Compound & Space group & Case & Theory & Remark & Result \\
\hline
Ti5Co & P63/mmc & - & HSE06 & - & D(E) averaged from about 0.4 eV below to about 0.4 eV above EF 0.899 states/eV per atom \\
L12 FePt₃ & Pm3̄m & Mo_Pt, 1 out of 24 & r2SCAN & not the ground state; doubtful & substitution energy 0.01 eV \\
Ca-Y-Au-Sn compound CaYAuSn & F4̄3m & Zr_Ca, 25% Zr doping & PBEsol & - & D(E) averaged from about 0.4 eV below to about 0.4 eV above EF 0.595 states/eV per atom \\
RhCoCu2Al6 & P3m1 & Fe substituting for Al (next to 6 Al, 1 Co, 1 Cu and 3 Rh), 1 in 18 & HSEsol & - & D(E) averaged from about 0.4 eV below to about 0.4 eV above EF 0.258 states/eV per atom; spin polarization near the Fermi level -25.86 %; cell spin magnetic moment 6.68 μB; maximum spin magnetic moment on a single atom 3.580 μB \\
gray elemental selenium & - & Cu_Se, 5.56% Cu doping & r2SCAN & - & calculated HOMO-LUMO energy gap ΔEHL 0.000 eV \\
Tl₂PdClBr₃ & Amm2 & (010)-oriented surface, 20.2 Å thick layer & PBEsol & - & surface energy σ 0.17 J/m² \\
CdHg₃S₂TeSe & Amm2 & - & PBEsol & - & volume per atom 28.4 Å3/atom \\
Fe-Pt-Zn compound FePt₅Zn₄ & P4/mmm & (101)-oriented surface, 11.1 Å thick layer & optB88-vdW & doubtful: it includes the strain energy of another functional's geometry & surface energy σ 2.24 J/m² \\